Crystal; Space group; System; Method; Remark; ¹¹⁵In isotropic hyperfine constant [MHz]; Anisotropic ¹¹⁵In hyperfine interaction constant b (A∥ = a + 2b) [MHz]
bixbyite In2O3; Ia-3; nitrogen–fluorine defect pair (N_O–F_i), charge -1, spin 1/2, about C1 symmetry, nucleus: In with 5 O at 2.14 to 2.29 Å and 1 N at 2.18 Å, 2.18 Å from the atom with the most spin; PBEsol on HSE06 geometries; "a lower, rearranged state exists; the isotropic part lacks core polarization"; -163; -2.46